Calculated properties

* orthorhombic CO2 (space group No. 20): HSE06@PBE theoretical band gap 9.32 eV